DFT results

crystal  space group  case  method  remark  result
Hf2TaMn3  P63/mmc  pair: Mn Ta  PET-OMATPES, in a cluster expansion on structures that the potential relaxed and DFT didn't  not scaled to DFT  antisite fraction at 1000 K (MLIP cluster expansion scaled to DFT) 75 %; chemical ordering energy from a cluster expansion fitted to a machine-learning potential and rescaled to DFT 15 meV atom⁻¹
GdHfRh2  P4/mmm  pair: Gd Hf  PET-OMATPES scaled to r2SCAN, in a cluster expansion on structures that the potential relaxed and DFT didn't  from a poor fit  antisite fraction at 1000 K (MLIP cluster expansion scaled to DFT) 32.3 %